According to GGA-PBEsol, a selenium-on-sulfur substitution (Se_S) (site 2 of 2) in MnCr2GeS6 (R3, no. 146) (on 1 of 18 sublattice sites) has a density of states within about 0.4 eV of the Fermi energy of 0.475 states/eV per atom, a spin polarization ratio near the Fermi energy of -54.80 %, a cell spin magnetic moment of 21.22 μ_B and a largest local spin magnetic moment μ_spin of 2.473 μ_B.
According to HSE, a (100)-oriented surface of Tl4InBr5 (thallium indium bromide) (I4/m, no. 87) (film 5.2 angstroms in thickness) has an average nearest-neighbor distance ⟨dNN⟩ of 3.146 angstrom, a slab thickness between the outermost nuclei of 4.342 angstrom and a shortest interatomic contact of 3.093 angstrom.
At the PET-OMat-S (machine-learned potential) level, a (11-20)-oriented surface of Mg4RhPd2Au intermetallic (R-3m, no. 166) (film 11.1 angstroms in thickness) shows a surface energy per unit area of 1.04 J/m2.
At the HSE12 level, a (0001)-oriented surface of Au2Cu3 intermetallic (R-3m, no. 166) (film 7.1 angstroms in thickness) (remark: doubtful) shows a vacuum work function of 4.56 eV.
According to r²SCAN, In2Al5As6Sb (Cm, no. 8) has an a-axis lattice constant of 18.07 angstrom, a length of lattice vector b of 4.150 angstrom and a lattice constant c of 10.14 angstrom.
At the vdW-DF-C09 level, a (110)-oriented surface of Ru2RhNi2Al5 intermetallic (P4mm, no. 99) (film 4.2 angstroms in thickness) (remark: doubtful: it includes the strain energy of another functional's geometry) shows a surface energy per unit area of 2.58 J/m2.
According to GGA-PBEsol, Mg3Ir2RhGa3 (P-62m) (remark: without LO-TO splitting) has a highest-frequency Γ mode without LO–TO splitting of 303 cm^-1.
At the r²SCAN level, the (110) surface of Au3Sn2Ge2 (C2/m) (11.3 Å film) shows a density of states within about 0.2 eV of the Fermi energy of 0.339 states/eV per atom.
At the r²SCAN level, Rb2Cs2Au8As3P (C222) shows a mass per unit volume of 6.897 g/cc, an average nearest-neighbor distance ⟨dNN⟩ of 2.749 angstrom, an a-axis lattice constant of 8.518 angstrom, a length of lattice vector b of 15.06 angstrom, a lattice constant c of 8.513 angstrom and a mean interatomic distance between phosphorus and its 4 nearest neighbouring atoms of 2.331 angstrom.
According to HSEsol+SOC, a lead-on-niobium substitution (Pb_Nb) (site 2 of 2) in Nb2C (niobium carbide) (Pnma, no. 62) (on 1 of 16 sublattice sites) has a density of states within about 0.4 eV of the Fermi energy of 0.274 states/eV per atom.
According to rVV10, an ultrathin sheet of AgAuCl4 (silver gold chloride) (C2/c, no. 15) (number of layers: 2) has a cleavage energy Ecl of 0.32 J/m2.
According to SevenNet-l3i5 (machine-learned potential), a neutral Mg vacancy (next to 3 S and 1 Se) in Mg2Cd2S3Se (R3m) (32-atom cell, from the pure elements) has a ΔEf of 4.51 eV.